ordered AlAs₀.₅P₀.₅ (112̄0) surface (P3m1), film thickness 11.9 Å; LDA (remark: doubtful: it includes the strain energy of another functional's geometry); specific surface energy 0.9 J/m²
PAsO4 (Pnma), sheet, 2 layers; rev-vdW-DF2 (remark: doubtful); reciprocal of the direction-averaged inverse hole effective mass 5.082 m₀
NaCl-type LaAs (001) surface, film thickness 6.2 Å; PBE; specific surface energy 0.5 J/m²
rock-salt SnSb, neutral Sn vacancy defect, 32 atoms per supercell; PBEsol; average DOS within approximately ±0.4 eV of the Fermi level 0.519 states/eV per atom
orthorhombic OsB2 (Pmmn), (100) surface, 4.3 Å film; r²SCAN; E_vac − E_F 5.1 eV
WC-type NbN (P-6m2), (11-20) surface, 7.4 Å film; PW91 (remark: doubtful: it includes the strain energy of another functional's geometry); specific surface energy 2.8 J/m²
KBrF₆ (112̄0) surface (R3̄), film thickness 11.3 Å; LDA; ionization energy 9.0 eV
TiHfCN (R3̄m), neutral C vacancy defect, 32 atoms per supercell; PBEsol; average DOS within approximately ±0.4 eV of the Fermi level 0.316 states/eV per atom
Ba₄F₄BrClI₂ (I4mm); PBEsol; polycrystalline transverse sound velocity 1.712 km/s; elastic Debye temperature θ_D 190.9 K
CsTlClI (P4mm); PBE; unit cell dimension a 4.972 Å; unit-cell parameter c 7.807 Å; volumetric mass density 4.299 g cm⁻³; average distance from each atom to its closest neighbor 3.270 Å; minimum nearest-neighbour distance 2.995 Å
Ge₂SiN₄ (010) surface (P2₁/m), film thickness 7.5 Å; LDA; average distance from each atom to its closest neighbor 1.738 Å; geometric slab thickness excluding atomic radii 6.633 Å; minimum nearest-neighbour distance 1.617 Å
Ti₂SiGeO₈ (Immm); HSEsol; calculated largest E_g near the Fermi energy 2.723 eV; calculated energy gap between occupied and unoccupied states 2.723 eV